DFT results

formula  case  functional  remark  migration barrier of the pair of substitutional Zn and a vacancy on Cu sites (along [-101]) [eV]  migration barrier of the pair of substitutional Zn and a vacancy on Cu sites (along [1-21]) [eV]  migration barrier of the Zn interstitial or interstitialcy (along [-101]) [eV]  migration barrier of the Zn interstitial or interstitialcy (along [1-21]) [eV]
interphase-boundary diffusion of Zn along the coincidence-matched Cu(111)/Ru(0001) interface  near-coincidence match 13:12, rotated through 16.1°, Ru layer strained in plane by -2.7% and -2.7%  DFT (PBEsol)  the same calculation in r2SCAN missed its lab check; an idealized interface  0.80  0.80  0.42  0.42